* ZB GaAs, Rh interstitial (Rhᵢ), net spin 1 μB at charge 0 and 0 μB at charge -1: HSE (remark: other motions may carry the capture; one vibration describes it poorly; such barriers missed their lab check, and real ones can be far lower) Marcus activation energy for hole capture by the defect in charge state -1 0.21 eV
* cubic GaSb, Cr-for-Ga substitution (Cr_Ga), net spin 3 μB at charge 0 and 4 μB at charge -1: DD-r2SCAN (remark: may be a broken-symmetry spin state; such barriers missed their lab check, and real ones can be far lower) Marcus electron-capture barrier, q = 0 0.30 eV, Marcus activation energy for hole capture by the defect in charge state -1 0.23 eV
* zinc-blende ZnS (F-43m), Au on Zn's site, net spin 2 μB at charge +1 and 1 μB at charge 0: HISS (remark: such barriers missed their lab check, and real ones can be far lower) Marcus activation energy for hole capture by the defect in charge state 0 0.00 eV
* bixbyite In₂O₃ (Ia3̄, No. 206), Re-for-In substitution (Re_In), on the In site with 6 O neighbours at a mean 2.18 Å, net spin 2 μB at charge +2 and 3 μB at charge +1, in a metastable form at charge +2: HISS (remark: the host also self-traps holes; such barriers missed their lab check, and real ones can be far lower) Marcus activation energy for hole capture by the defect in charge state +1 0.27 eV
* hexagonal GaN, Ga monovacancy adjacent to an O-for-N substitution (V_Ga–O_N), net spin 2 μB at charge 0 and 1 μB at charge -1: r²SCAN (remark: the spin is unsure; such barriers missed their lab check, and real ones can be far lower) Marcus electron-capture barrier, q = 0 0.71 eV, classical thermal barrier for hole capture from the 1D configuration-coordinate model, starting charge state -1 0.31 eV, Marcus activation energy for hole capture by the defect in charge state -1 0.26 eV
* beta-Ga2O3 (C2/m), Hf on Ga's site next to a vacancy of Ga, on the Ga site with 4 O neighbours at a mean 1.84 Å and the Ga site with 4 O neighbours at a mean 1.84 Å, net spin 1 μB at charge -1 and 0 μB at charge -2, in a metastable form at charge -1: HISS (remark: it has rearranged away from the named sites; one charge is never the lowest (negative U); the host also self-traps holes; such barriers missed their lab check, and real ones can be far lower) Marcus activation energy for hole capture by the defect in charge state -2 0.07 eV
* diamond (C), Co substitutional (Co_C), net spin 0 μB at charge +1 and 1 μB at charge 0: HSE (remark: such barriers missed their lab check, and real ones can be far lower) Marcus activation energy for hole capture by the defect in charge state 0 2.48 eV
* α-Al₂O₃, W-for-Al substitution (W_Al), net spin 0 μB at charge -3 and 1 μB at charge -4: r²SCAN (remark: one charge is never the lowest (negative U); a lower electronic state was found; an unsure charge correction; other motions may carry the capture; one vibration describes it poorly; a lower state was found; from an extrapolated curve; such barriers missed their lab check, and real ones can be far lower) Marcus activation energy for hole capture by the defect in charge state -4 1.80 eV
* zinc-blende SiGe, Si monovacancy adjacent to a B-for-Si substitution (V_Si–B_Si), an ordered alloy, net spin 2 μB at charge -1 and 1 μB at charge -2: DD-r2SCAN (remark: the spin is unsure; the pair isn't bound at some charges; other motions may carry the capture; such barriers missed their lab check, and real ones can be far lower) Marcus activation energy for hole capture by the defect in charge state -2 0.72 eV
* 4H-SiC (P63mc), F on C's site next to a vacancy of C, on the hexagonal site of C and the quasi-cubic site of C, net spin 0 μB at charge +1 and 1 μB at charge 0, in a metastable form at charge 0: DD-r2SCAN (remark: it has rearranged away from the named sites; such barriers missed their lab check, and real ones can be far lower) Marcus electron-capture barrier, q = +1 0.15 eV, Marcus activation energy for hole capture by the defect in charge state 0 1.93 eV
* low quartz (SiO₂), B interstitial (Bᵢ), net spin 0 μB at charge +3 and 1 μB at charge +2: HISS (remark: one charge is never the lowest (negative U); an unsure charge correction; the carrier changes its orbital on the way; one vibration describes it poorly; from an extrapolated curve; such barriers missed their lab check, and real ones can be far lower) Marcus electron-capture barrier, q = +3 0.06 eV, Marcus activation energy for hole capture by the defect in charge state +2 0.02 eV
* monoclinic ZrO2 (P21/c), Zn on Zr's site, net spin 2 μB at charge +2 and 1 μB at charge +1: HSE (remark: the same atoms are lower as another defect; one charge is never the lowest (negative U); from an extrapolated curve; such barriers missed their lab check, and real ones can be far lower) Marcus electron-capture barrier, q = +2 2.21 eV
* Si₂N₂O (Cmc2₁, No. 36), Cr-for-Si substitution (Cr_Si), net spin 2 μB at charge 0 and 3 μB at charge -1: HISS (remark: such barriers missed their lab check, and real ones can be far lower) Marcus electron-capture barrier, q = 0 1.50 eV, classical thermal barrier for hole capture from the 1D configuration-coordinate model, starting charge state -1 1.15 eV, Marcus activation energy for hole capture by the defect in charge state -1 0.96 eV
* diamond cubic Si, Cl interstitial adjacent to a Se substitutional (Clᵢ–Se_Si), net spin 0 μB at charge +1 and 1 μB at charge 0: HSE (remark: it has rearranged away from the named sites; depends on the cell's size; such barriers missed their lab check, and real ones can be far lower) Marcus electron-capture barrier, q = +1 0.03 eV
* zinc-blende CdTe, Os-for-Cd substitution (Os_Cd), net spin 0 μB at charge +2 and 1 μB at charge +1: r²SCAN (remark: such barriers missed their lab check, and real ones can be far lower) Marcus electron-capture barrier, q = +2 0.43 eV, classical thermal barrier for hole capture from the 1D configuration-coordinate model, starting charge state +1 0.02 eV, Marcus activation energy for hole capture by the defect in charge state +1 0.01 eV
* InGaZnO₄ (P2/m, No. 10), In monovacancy adjacent to a Si-for-Ga substitution (V_In–Si_Ga), with its cations ordered, on the In site with 6 O neighbours at a mean 2.19 Å, net spin 2 μB at charge 0 and 1 μB at charge -1: HISS (remark: one charge is never the lowest (negative U); the same atoms are lower as another defect; such barriers missed their lab check, and real ones can be far lower) Marcus electron-capture barrier, q = 0 0.24 eV, Marcus activation energy for hole capture by the defect in charge state -1 0.02 eV
* HfZrO₄ (Pc, No. 7), N interstitial (Nᵢ), net spin 1 μB at charge +4 and 0 μB at charge +3, in a metastable form at charge +3: DD-r2SCAN (remark: one charge is never the lowest (negative U); an unsure charge correction; from an extrapolated curve; such barriers missed their lab check, and real ones can be far lower) Marcus electron-capture barrier, q = +4 1.65 eV
* zinc-blende GaP (F4̄3m, No. 216), Pd-for-Ga substitution (Pd_Ga), net spin 3 μB at charge 0 and 2 μB at charge -1: DD-r2SCAN (remark: the spin is unsure; such barriers missed their lab check, and real ones can be far lower) Marcus electron-capture barrier, q = 0 2.33 eV, Marcus activation energy for hole capture by the defect in charge state -1 0.57 eV
* rutile TiO₂, Cu-for-Ti substitution (Cu_Ti), net spin 2 μB at charge -1 and 1 μB at charge -2: r²SCAN (remark: depends on the cell's size; such barriers missed their lab check, and real ones can be far lower) Marcus electron-capture barrier, q = -1 0.34 eV
* m-HfO₂, La-for-Hf substitution adjacent to a C-for-O substitution (La_Hf–C_O), on the O site with 3 Hf neighbours at a mean 2.08 Å, net spin 1 μB at charge +2 and 2 μB at charge +1, in a metastable form at charge +2: HSE (remark: it has rearranged away from the named sites; one charge is never the lowest (negative U); the host also self-traps holes; such barriers missed their lab check, and real ones can be far lower) Marcus activation energy for hole capture by the defect in charge state +1 0.15 eV
* rutile SnO₂, Sc-for-Sn substitution (Sc_Sn), net spin 1 μB at charge 0 and 0 μB at charge -1: r²SCAN (remark: depends on the cell's size; such barriers missed their lab check, and real ones can be far lower) Marcus electron-capture barrier, q = 0 1.60 eV, classical thermal barrier for hole capture from the 1D configuration-coordinate model, starting charge state -1 0.03 eV, Marcus activation energy for hole capture by the defect in charge state -1 0.03 eV
* diamond-cubic Ge (Fd3̄m, No. 227), Si-vacancy complex (V_Ge–Si_Ge), net spin 2 μB at charge -2 and 1 μB at charge -3: DD-r2SCAN (remark: the spin is unsure; the pair isn't bound at some charges; other motions may carry the capture; depends on the cell's size; such barriers missed their lab check, and real ones can be far lower) Marcus activation energy for hole capture by the defect in charge state -3 1.04 eV
* cubic Y₂O₃ (Ia3̄, No. 206), Cl-for-O substitution (Cl_O), net spin 0 μB at charge +1 and 1 μB at charge 0: r²SCAN (remark: the host also self-traps holes; from an extrapolated curve; such barriers missed their lab check, and real ones can be far lower) Marcus activation energy for hole capture by the defect in charge state 0 1.88 eV
* beta-Si₃N₄ (P6₃/m, No. 176), C-for-Si substitution adjacent to a B-for-Si substitution (C_Si–B_Si), net spin 1 μB at charge 0 and 0 μB at charge -1, in a metastable form at charge 0: HISS (remark: the pair isn't bound at some charges; such barriers missed their lab check, and real ones can be far lower) Marcus activation energy for hole capture by the defect in charge state -1 0.02 eV
* Cu2O (Pn-3m), interstitial H, net spin 1 μB at charge 0 and 0 μB at charge -1, in a metastable form at charge 0: r²SCAN (remark: one vibration describes it poorly; the carrier changes its orbital on the way; such barriers missed their lab check, and real ones can be far lower) Marcus electron-capture barrier, q = 0 0.28 eV
* tetragonal GeO₂, Ga-for-Ge substitution (Ga_Ge), net spin 1 μB at charge 0 and 0 μB at charge -1: HSE (remark: from an extrapolated curve; such barriers missed their lab check, and real ones can be far lower) Marcus electron-capture barrier, q = 0 1.33 eV, classical thermal barrier for hole capture from the 1D configuration-coordinate model, starting charge state -1 0.14 eV, Marcus activation energy for hole capture by the defect in charge state -1 0.17 eV
* hexagonal La₂O₃, Fe-for-La substitution (Fe_La), net spin 7 μB at charge +2 and 6 μB at charge +1: DD-r2SCAN (remark: one vibration describes it poorly; the host also self-traps holes; such barriers missed their lab check, and real ones can be far lower) Marcus activation energy for hole capture by the defect in charge state +1 0.00 eV